Simulation summary

Within transition-state theory on rev-vdW-DF2//r2SCAN+rVV10, the reaction O-H* + SiMe2(C2H4CF3)(NMe2) → O-SiMe2(C2H4CF3)* + HNMe2 (SiMe2(C2H4CF3)(NMe2) = (dimethylamino)dimethyl(3,3,3-trifluoropropyl)silane) on a-HfO₂ with a surface OH coverage of 6.7 per nm² (1.19 nm² periodic slab, gas held at 10 Pa) (remark: this method missed its lab check on sticking probabilities; a higher saddle may lie on the way; an upper limit; one patch of a glass that a learned potential made) is found to have a log10 of the site-normalised net rate (s⁻¹) at 150 °C, parallel reactions not considered of -2.7, a log10 of the site-normalised net rate (s⁻¹) at 250 °C, parallel reactions not considered of -3.0, a log10 of the site-normalised net rate (s⁻¹) at 350 °C, parallel reactions not considered of -3.2 and a log10 of the site-normalised net rate (s⁻¹) at 450 °C, parallel reactions not considered of -3.3.